DFT results

DFT (r2SCAN) predicts that ZrCuZn5 (space group P4/mmm) has a Re εr at 633 nm wavelength of 2.3 and an imaginary part of the dielectric constant at a wavelength of 633 nm of 10.

DFT (r2SCAN) predicts that TiCu5Ga2 (space group P4/mmm) has a gallium 4p occupation number per atom of 3.0 and an occupied Ga 4p band center relative to the Fermi level of -3.74 eV.

DFT (r2SCAN) predicts that YRuRh2C (space group P4/mmm) has an average QTAIM charge of Y of 1.71 e, an average QTAIM charge of Ru of -0.17 e, an average QTAIM charge of Rh of -0.33 e and an average QTAIM charge of C of -0.89 e.

r2SCAN+rVV10 gives Ag2 Ba1 Ge1 S1 Se3 (space group Cm) an electron effective mass mn* (density of states) of 0.19 m0, a Nc at 300 K of 2.1e+18 per cm³, a ΔE to next CB of 2.08 eV, a hole mass of 0.47 m0, a mdh* of 0.49 m0 and a 300 K effective density of valence-band states NV of 8.5e+18 per cm³.

DFT (r2SCAN) predicts that Pt5AgGe (space group P4/mmm) has an average QTAIM charge of Pt of -0.25 e, an average QTAIM charge of Ag of 0.36 e and an average QTAIM charge of Ge of 0.87 e.

r2SCAN+rVV10 predicts that KBiCl4 (space group C2/c) has a mean atomic volume of 33 Å³/atom.

DFT (r2SCAN) predicts that Sr3In8Ge3 (space group Immm) has an imaginary dielectric function ε2 (interband only) at 3 eV of 13 and an imaginary dielectric function ε2 (interband only) at 5 eV of 3.8.

r2SCAN+rVV10 gives C22H17As (space group P21) an average Bader volume of C of 11.5 Å^3, an average Bader volume of H of 6.6 Å^3 and an average Bader volume of As of 20.3 Å^3.